Computed values

Q: What does OrbMol (a learned potential, on PBE0 structures) give for the pathway for CHI insertion into the H3C-GeH3 bond?
A: The insertion barrier ΔE‡ is 24.75 kJ/mol, the product energy relative to separated reactants is -370.14 kJ/mol and the singlet-triplet energy gap ΔEST of the attacker is 11.09 kJ/mol.

Task: estimate the OrbMol (a learned potential, on PBE0 structures) result for the pathway for Si(OH)(SiH3) insertion into the H3Si-SiH3 bond.
Answer: insertion barrier ΔE‡ 22.95 kJ/mol, product energy relative to separated reactants -167.27 kJ/mol and singlet-triplet energy gap ΔEST of the attacker 124.85 kJ/mol

Task: estimate the CCSD(T) at the basis limit result for the insertion of InH into ClH2Si-Cl.
Answer: insertion barrier ΔE‡ 61.49 kJ/mol and product energy relative to separated reactants -48.03 kJ/mol

Task: estimate the CCSD(T) at the basis limit result for the pathway for Al(OH) insertion into the H3Si-SiH3 bond.
Answer: insertion barrier ΔE‡ 141.80 kJ/mol, product energy relative to separated reactants -64.97 kJ/mol and singlet-triplet energy gap ΔEST of the attacker 295.92 kJ/mol